First-principles data

compound  symmetry  theory  E_mix (ref. V2Se5 and Ta2Se5, both Pmmn) [meV per atom]  harmonic mean of the directional hole effective masses [m_e]
Ta3VSe10  Pm  rev-vdW-DF2  3.455  0.756